Computed values

compound & case & functional & result \\
\hline
transition state of the gas-phase silylation Pt(CH3)2(cod) + Si2Cl6 → Pt(SiCl3)(CH3)(cod) + SiCl3CH3 & singlet path, step 2 of 2; cod: 1,5-cyclooctadiene & ωB97X-D3(BJ) & Pt-C internuclear distance for the bond broken in going from reactants to products 2.39 Å; Pt-C MBO (bond broken on reaction) 0.38; length of the silicon–silicon bond that breaks during the reaction 3.73 Å; Mayer index for the Si–Si bond that undergoes scission 0.03; platinum–silicon distance for the bond that the reaction forms 2.30 Å; Mayer bond order of the new Pt–Si bond made by the reaction 0.95 \\
gas-phase protolysis Pt(CH3)3Cp + HI → Pt(CH3)2CpI + CH4 & - & ωB97X-D3(BJ) & internuclear separation of the reacting Pt–C bond in the first reactant 2.05 Å; Mayer bond index for the Pt-C bond that reacts in the first reactant 0.94; Hirshfeld stockholder charge of the first reactant's platinum atom 0.49 e; length of the reacting H–I bond in the second reactant 1.61 Å; second-reactant Mayer bond order for the H–I bond that undergoes reaction 0.99 \\
the reactant complex of the gas-phase ligand exchange Pt(CH3)2(cod) + Al(N(CH3)2)3 → Pt(N(CH3)2)(CH3)(cod) + Al(N(CH3)2)2(CH3) & singlet; cod: 1,5-cyclooctadiene & ωB97X-D3(BJ) & Pt-C internuclear distance for the bond broken in going from reactants to products 2.06 Å; Pt-C MBO (bond broken on reaction) 0.95; Al-N internuclear distance for the bond broken in going from reactants to products 1.79 Å; Al-N MBO (bond broken on reaction) 1.04; platinum–nitrogen distance for the bond that the reaction forms 4.05 Å; Mayer bond order of the new Pt–N bond made by the reaction 0.03 \\
transition state of the gas-phase protolysis Pt(CH3O)(CH3)(cod) + CH3OH → Pt(CH3O)2(cod) + CH4 & singlet path; cod: 1,5-cyclooctadiene & ωB97X-D3(BJ) & breaking Pt–C bond length 2.44 Å; Pt-C Mayer bond order (breaking bond) 0.47; breaking H–O bond length 1.25 Å; H-O Mayer bond order (breaking bond) 0.40; Pt-O distance (forming bond) 2.26 Å; Pt–O Mayer bond order (forming bond) 0.30 \\